Computed values

With hybrid DFT (HSE06), we obtain for Ba6Y2Ga4O15 in No. 13 a Nv*K* (electrons, HSE06) of 1, a minimum eigenvalue of the electron effective mass tensor at the HSE06 level of 0.39 m₀, a HSE06 electron effective mass along the heaviest direction of 0.54 m₀, a minimum same-k energy spacing from the lowest conduction band to the next near the conduction band minimum in HSE06 of 0.24 eV, an assured electron Fermi-surface complexity factor Nv*K* at the HSE06 level of 1 and an assured HSE06 electron DOS effective mass of 0.45 m₀.
Calculations on NaCd2InTe4 in No. 121 with PBEsol, with HSE06's band energies yield a μ(m*_DOS/m0)^(3/2) for electrons of 34 cm²/(V s) and an electron mobility along the c axis of a tetragonal, trigonal or hexagonal crystal of 660 cm²/(V s).
With Slack's formula on r2SCAN's elastic constants, we obtain for Al4TiO8 in No. 12 a phonon thermal conductivity at T = 300 K (Slack model) of 20.0 W/m·K.
With DFT (r2SCAN), we obtain for the (10-17) face of Ti5C4O in No. 166 a WF of 3.8 eV.
Calculations on GePN3 in Cc with hybrid DFT (HSE06) yield a computed Eg^dir of 5.31 eV.
With DFT (r2SCAN), we obtain for AlRuO4 in No. 14 a K0 of 235 GPa.
Calculations on Ag3Ge5P6 in No. 217 with hybrid DFT (HSE06) yield a computed bandgap of 0.9 eV. Experiment gives it a band gap of 0.76 eV (single crystal, p-type).
Calculations on GaGe2As in No. 122 with r2SCAN+rVV10 yield a phonon thermal conductivity κph in the direction where it is highest, from the Boltzmann equation with r2SCAN at 300 K of 28.05 W/m·K and an increase in lattice thermal conductivity on isotopic purification at 300 K (dispersion-corrected r2SCAN) of 4.88 %.
With r2SCAN+D4, we obtain for Sb2Te3 in C2/m a magnetic moment per atom of 0.0 μB per atom.
With phonons alone in r2SCAN, at 300 K, we obtain for Hf5ZrN5 in No. 12 an electron λ_mfp (300 K, r2SCAN) of 5.3 nm.
Calculations on Zr3TaC2N2 in R-3m with isotropic Eliashberg theory in r2SCAN yield a Tc obtained from the isotropic Eliashberg equations with the r²SCAN functional of 8.1 K.
With DFT (r2SCAN), we obtain for the (001) face of mullite-type Bi2Al4O9 an E_surf of 0.9 J/m².